Computed values

Task: estimate the r2SCAN+rVV10 result for the reaction Ru(EtCp)(NC4H4) → Ru(EtCp)* + NC4H4* (Ru(EtCp)(NC4H4) = (ethylcyclopentadienyl)(pyrrolyl)ruthenium) at a full inhibitor layer of acetylacetone (enol) (bound by Hacac → C5H7O2* + ½ H2; 2.5 per nm²) on bare Ru(0001) slab (supercell area of 1.57 nm²) (remark: an unconfirmed saddle; the inhibitors move aside, over an unknown barrier).
Answer: shorter reacting Ru-N distance at the transition state 2.11 Å, TS Ru···N distance, longer reacting contact 3.30 Å, reacting Ru-C distance at the transition state, shortest of 4 3.29 Å, d(Ru–C)_TS, longest of 4 reacting pairs 4.34 Å and saddle-point distance d_TS between the reacting Ru atoms 2.75 Å

Task: estimate the r2SCAN+rVV10 result for the reaction [C4H12NSi]* + Ru(tmm)(CO)3 → [C4H12NSi]Ru(tmm)(CO)2* + CO (Ru(tmm)(CO)3 = tricarbonyl(trimethylenemethane)ruthenium) at a full inhibitor layer of bis(dimethylamino)dimethylsilane (bound by SiMe2(NMe2)2 + H* → SiC4H12N* + C2H7N; 1.9 per nm²), less one molecule per cell, on disordered RuO2 layer on Ru(0001), with 3.8 OH per nm² (a model of ruthenium's native oxide) (supercell area of 1.57 nm²) (remark: an unconfirmed saddle; one patch of a glass that a learned potential made).
Answer: transition-state Ru–N distance (reacting atoms) 3.76 Å and transition-state Ru–C distance (reacting atoms) 2.99 Å

Q: What does r2SCAN+rVV10 give for the reaction Ru(tmm)(CO)3 → Ru(tmm)(CO)2* + CO (Ru(tmm)(CO)3 = tricarbonyl(trimethylenemethane)ruthenium) at a full inhibitor layer of benzenethiol (bound by PhSH + NH2* → C6H5S* + NH3; 3.4 per nm²), less one molecule per cell, on amorphous Si3N4 with 4.3 NH2 and 4.3 NH per 100 Å² of surface (supercell area of 1.16 nm²) (remark: an unconfirmed saddle; one patch of a glass that a learned potential made; the slab has a lower form)?
A: The transition-state Ru–N distance (reacting atoms) is 2.87 Å and the transition-state Ru–C distance (reacting atoms) is 2.53 Å.